PET-OMat-S (machine-learned potential) gives AgSbS3 [C2/m] an isotropic shear modulus μ (Hill approximation) of 11.63 GPa, an aggregate Young's modulus Y (VRH) of 31.11 GPa, a highest zone-center phonon frequency of the computed cell of 497.2 cm-1, a VRH Poisson's ratio of 0.337, an isotropic aggregate VP of 3.287 km/s and a vt (polycrystal) of 1.628 km/s.
hybrid DFT (HSE06) predicts that the (110) surface plane of Ca2Ti2SnO8 [C2/m] (5.3 Å thin film) has an ionization potential (IP) of 8.04 eV.
DFT (r2SCAN) gives W substituting for V in BiVO4 [Pnna] (1 in 8) a net spin magnetization integrated over the cell of 1 μ_B and a maximum local spin moment of 0.401 μ_B.
hybrid DFT (HSE06) gives a phosphorus atom occupying a nitrogen lattice site (PN) (site 2 of 2) in Ti4InN3 [P63/mmc] (doped with 16.7% phosphorus) a theoretical electronic gap between occupied and empty levels of 0.000 eV.
DFT (LDA) predicts that the (001) surface plane of PbO2 (lead(IV) oxide) [C2/m] (8.4 Å thin film) has an electron affinity χ of 7.47 eV.
DFT (r2SCAN) predicts that a neutral P vacancy in Cd2Sn2PSb3 [C2] (32-atom cell, from the pure elements) (remark: doubtful: it includes the strain energy of another functional's geometry) has a ΔEf of 1.50 eV.
hybrid DFT (HSE06) predicts that the (110) surface plane of Pb4SnSe5 [C2/m] (8.1 Å thin film) has a theoretical energy gap of 1.53 eV.
hybrid DFT (HSE06) predicts that a neutral Al vacancy (site 3 of 4) in GaAl7N8 [Fmm2] (48-atom cell) (remark: doubtful) has a net spin magnetization integrated over the cell of 0.500 μ_B and a maximum local spin moment of 0.383 μ_B.
DFT (PBEsol) gives the (001) surface plane of rock-salt uranium monoantimonide (12.2 Å thin film) a WF of 4.18 eV.
DFT (r2SCAN) gives a neutral niobium monovacancy (VNb) (12-fold site) in Nb6FeAs2 [P31m] (27-site supercell) a mean outward NN displacement Δr around the defect of -0.027 Å and a maximum host-atom displacement Δr_max of 0.122 Å.
DFT (r2SCAN) predicts that a lead atom occupying an antimony lattice site (PbSb) in Hf6GaSb2 [P-62m] (1 of 6 replaced) has a mean density of states in a window of roughly ±0.4 eV centred on EF of 0.369 states/eV per atom.
DFT (LDA) predicts that the (010) surface plane of Co3Pt3Ni2 [Immm] (9.3 Å thin film) has a WF of 5.11 eV.
DFT (PBEsol) gives a sodium atom occupying a strontium lattice site (NaSr) (next to 6 Au and 12 Pd) in Sr2Pd5Au5 [Pmmm] (1 of 4 replaced) a mean density of states in a window of roughly ±0.4 eV centred on EF of 0.529 states/eV per atom.
DFT (PBEsol) predicts that a neutral gallium monovacancy (VGa) (site 1 of 5) in Ga5AlN6 [Pm] (24-site supercell) has a net spin magnetization integrated over the cell of 2.969 μ_B and a maximum local spin moment of 0.555 μ_B.
DFT (r2SCAN) predicts that the (11-20) surface plane of Zr4CSb2As [P-3m1] (9.0 Å thin film) has a WF of 4.05 eV.
DFT (PBEsol) gives a gallium atom occupying a tin lattice site (GaSn) in Sn2TiO4 [P42/mbc] (1 of 8 replaced) a theoretical electronic gap between occupied and empty levels of 0.117 eV.
MACE-MPA-0+D3(BJ) (machine-learned potential) predicts that Cu substituting for Si in SiO2 [P6322] (1 in 12) has a ΔE_sub of 10.19 eV.
DFT (r2SCAN) predicts that the (101) surface of NaPoSe2 [I41/amd] (16.0 Å film) has a WF of 4.17 eV.
DFT (r2SCAN) gives Ta13W3 [Amm2] a lattice parameter a of 6.536 Å, a b-axis lattice constant of 9.258 Å and a c-axis lattice parameter of 9.300 Å.
DFT (r2SCAN) predicts that the (0001) surface plane of Ni2ZnAl2 [P-3m1] (14.6 Å thin film) has a WF of 4.38 eV.
PET-OMat-S (machine-learned potential) gives the (010) surface plane of PbSnSSe [Cm] (18.8 Å thin film) a specific surface energy of 0.26 J/m2.
vdW-DF3-opt1 predicts that a (0001)-oriented film of V4Mo (approx. thickness: 9 Å, orientation: {111} (parent cubic basis), substitution: Ta for outermost V) has a WF of 3.61 eV.
B3LYP predicts that chalcopyrite copper gallium disulfide [I-42d] has a theoretical widest gap in the density of states around EF of 2.428 eV and a theoretical electronic gap between occupied and empty levels of 2.428 eV. In experiments on it, the band gap is 2.4 eV (chalcopyrite, 300 K).
r²SCAN+D3(BJ) gives Ga2TeSe4 [C2/m] a bulk elastic modulus of 22 GPa.